formula & symmetry & case & method & result \\
\hline
LuRu2CP & Cmcm & - & r2SCAN & density ρ 9.83 g/cm^3; E_hull (compound itself excluded from the hull) -1 meV per atom; cohesive energy 6.32 eV per atom; density of states at the Fermi level 0.30 per eV per atom \\
CrAsO4 & I41md & start: r²SCAN & spin-polarised G0W0@r2SCAN & G0W0 quasiparticle energy of the lowest unoccupied d level measured from E_C (r2SCAN start) 1.44 eV \\
AlVO4 & C2221 & - & r2SCAN+U & magnetic moment 0.00 Bohr magnetons per atom \\
EuNi2Si2 & I4/mmm & - & PBE & bulk modulus B_0 107 GPa \\